Simulation summary

With r2SCAN+rVV10, we obtain for CsLu6SbS11 [Pm, monoclinic] (gap: HSE06, wavelength: 589, thickness: 500) a theoretical Kane parameter Ep for the transition across the lowest direct bandgap of 0.61 eV.
With DFT-r2SCAN, we obtain for CsRbSr2F6 [Fm-3m, cubic] a formation enthalpy of -3.64 eV per atom.